First-principles data

With r2SCAN, we obtain for ordered Cd-for-In substitution (1 per 8 In sites) in indium monophosphide (InP) (#216) (neutral In7CdP8 cell of symmetry F-43m, in tension along [111], other stresses relaxed) a distance between the In-P neighbours that the load stretches most (at 12.5% tensile strain) of 2.785 Å, a distance between the In-P neighbours that the load stretches most (at 15% tensile strain) of 2.869 Å, a distance between the In-P neighbours that the load stretches most (at 17.5% tensile strain) of 3.001 Å, a distance between the In-P neighbours that the load stretches most (at 18.8% tensile strain) of 3.059 Å and a distance between the In-P neighbours that the load stretches most (at 20% tensile strain) of 3.624 Å.